Calculations on SnO grown at 450 °C (anion share 1) with Na at a doping level of 10^17.5 cm⁻³ with VASP (PBEsol) (remark: an upper limit) yield a log₁₀ of the concentration of compensating charges in cm⁻³ of 12. Calculations on SnO₂ doped to 10^15.2 cm⁻³ with aluminum, grown at 800 °C in 10^−1 bar of hydrogen with the anion chemical potential a fraction 1 of the way from the anion-poor to the anion-rich limit, and subsequently annealed at 750 °C with VASP (PBEsol) (remark: hydrogen from H2 or its compound with the anion, whichever gives it the lower chemical potential; an upper limit) yield a log₁₀ of the concentration of compensating charges in cm⁻³ of 12. Calculations on WS₂ doped to 10^20.6 cm⁻³ with tantalum, grown at 1000 °C in 10^−3.5 bar of hydrogen with the anion chemical potential a fraction 0.8 of the way from the anion-poor to the anion-rich limit, and subsequently annealed at 425 °C with HSE06 defect energies with mass action (remark: hydrogen from H2 or its compound with the anion, whichever gives it the lower chemical potential; an upper limit) yield a log₁₀ of the concentration of compensating charges in cm⁻³ of 12. With VASP (PBEsol), we obtain for the 4H polytype of SiC containing 10^17.2 Al dopant atoms/cm³ after growth at 1200 °C in a 10^−1 bar hydrogen ambient with anion share 1 (remark: hydrogen from H2 or its compound with the anion, whichever gives it the lower chemical potential; an upper limit) a log₁₀ of the concentration of compensating charges in cm⁻³ of 12. Calculations on WSe2, doped with 10^20.6 cm⁻³ Nb, grown at 1100 °C with anion share 0.7 with VASP (PBEsol with hybrid band edges) (remark: an upper limit) yield a log₁₀ of the concentration of compensating charges in cm⁻³ of 12. With HSE (33% exact exchange) defect energies with PBEsol corrections in mass action, we obtain for AlSb–GaSb alloy (50% GaSb) doped with Zn to 10^17.6 cm⁻³ and grown at 500 °C at anion share 0.27 (remark: an upper limit) a log₁₀ of the concentration of compensating charges in cm⁻³ of 12. Calculations on ZnTe grown at 750 °C (anion share 0.6) with P at a doping level of 10^17.65 cm⁻³ with HSE (33% exact exchange) defect energies in mass action (remark: an upper limit) yield a log₁₀ of the concentration of compensating charges in cm⁻³ of 12. Calculations on SnS grown at 300 °C (anion share 1) with Tl at a doping level of 10^18.5 cm⁻³ with VASP (PBEsol with hybrid band edges) (remark: an upper limit) yield a log₁₀ of the concentration of compensating charges in cm⁻³ of 12.